crystal & space group & case & method & result & experiment \\
\hline
scandium aluminate (ScAlO$_{3}$) & R3c & (11$\bar{2}$0) facet, slab thickness = 10.1 Å & DFT (PBE) & ionization energy 6.51 eV & - \\
WTi3N4 & P-3m1 & neutral Ti vacancy (site 2 of 2), 32-atom cell, from the pure elements & DFT-LDA & ΔE$_{f}$ 3.94 eV & - \\
tetragonal SrHfO3 & I4/mcm & - & HSE06@PBE & calculated energy band gap 5.85 eV & SrHfO3 (cubic perovskite, Pm-3m): band gap = 6.1 eV \\
VSnS$_{4}$ & C2/m & nanosheet, 1 ML & PBE+D3(BJ) & ΔH$_{f}$ -0.54 eV per atom & - \\
ordered MgSn$_{0.5}$Si$_{0.25}$Ge$_{0.25}$N$_{2}$ & P1 & - & DFT (PBEsol) & excess enthalpy over a mechanical mixture of Pc Mg$_{2}$SnGeN$_{4}$ and Pc Mg$_{2}$SnSiN$_{4}$ 1.883 meV per atom & - \\
zinc-blende GaN & F-43m & (110) surface, 8.0 Å film & WC & calculated energy band gap 1.44 eV & bulk GaN (zincblende, F-43m): band gap = 3.23 eV (298 K) \\
ordered Sn$_{0.25}$Ge$_{0.25}$Si$_{0.5}$O$_{2}$ & Imm2 & neutral missing O atom (site 3 of 4), 36 atoms per supercell, pure elements as reference & DFT (r2SCAN) & ΔE$_{f}$ 5.21 eV & - \\
Fe2PtNi9 & P-3m1 & (0001) surface, 6.2 Å film & SevenNet-0 (machine-learned potential) & surface energy σ 1.99 J/m2 & - \\